| Crystal | Case | Method | Remark | Lower limit of log10 of the uptake rate on W(110) over that on SiO2 (250 °C) | Lower limit of log10 of the uptake rate on W(110) over that on SiO2 (350 °C) | Upper limit of log10 of the uptake rate on W(110) over that on SiO2 (250 °C) | Upper limit of log10 of the uptake rate on W(110) over that on SiO2 (350 °C) |
|---|---|---|---|---|---|---|---|
| clean W(110) vs. amorphous SiO₂ with 4.1 OH/nm² | initial uptake of bis(cyclopentadienyl)dimethylhafnium after the inhibitor aniline (100 Pa; a layer with a one-molecule gap in each cell wherever it stays), p_precursor = 10 Pa | transition-state theory on r2SCAN+rVV10 (no better than guessing on published processes) | this method missed its lab check on sticking probabilities; first steps on ideal surfaces, not a film's selectivity; one patch of a glass that a learned potential made; the limits are for a further step that takes 1 s or no time; the slab has a lower form; this approach missed its lab check on selectivity; uptake on W(110) is rough | -6.3 | -8.2 | 0.0 | 0.3 |